1. 4H-SiC (P63mc), Ti on Si's site next to interstitial C, 4H polytype, charge +1, spin 1/2, on the quasi-cubic site of Si, about Cs symmetry, nucleus: Si with 4 C at 1.84 to 1.89 Å, 3.26 Å from the atom with the most spin, mean of 2 alike: DD-PBE0 on HSE06 geometries (remark: this charge is never the stable one) spin density integrated over the atom's Voronoi cell 0.004 electrons
2. HfO2 (Pca21), C_O–F_O center, charge +2, spin 1/2, on the O site with 3 Hf at a mean 2.10 Å and the O site with 3 Hf at a mean 2.10 Å, about C1 symmetry, nucleus: Hf with 6 O at 2.04 to 2.26 Å and 1 C at 2.47 Å, 2.47 Å from the atom with the most spin: PBEsol on HSE06 geometries (remark: the electron may be partly the host's own) spin density integrated over the atom's Voronoi cell 0.068 electrons